Simulation summary

Crystal	Symmetry	System	Method	Remark	Calculated band gap [eV]	lab value
TiPtSi (titanium platinum silicide)	F-43m, no. 216	-	HISS	-	1.9	-
BaMgB2O5	C2	-0.5% biaxial strain in the (100) plane	HSE12s	-	6.5	-
NaGaAs (sodium gallium arsenide)	C2/m, no. 12	-	DFT-HSE06	-	0.6	-
H<sub>2</sub>HgNCl	Pmma, no. 51	under uniaxial strain of -1% in the [010] direction	evGW@r²SCAN	-	5.5	-
indium(III) arsenide	P4<sub>2</sub>/mnm, no. 136	-	DFT-PBEsol	-	0.0	InAs (sphalerite, F-43m): band gap 0.36 eV (at Γ)
SrAgP (strontium silver phosphide)	P6<sub>3</sub>/mmc, no. 194	-	optB88-vdW	doubtful: the gap is so narrow that the bands may be crossed or inverted	0.0	-
SrMg<sub>2</sub>InSn intermetallic	I4mm, no. 107	shear strain of +5.4% between the [110] and [001] directions	DFT-HSE06	-	0.0	-
ScCuSe<sub>2</sub> (scandium copper selenide)	C2/m, no. 12	-	DFT-HSE06	-	1.6	-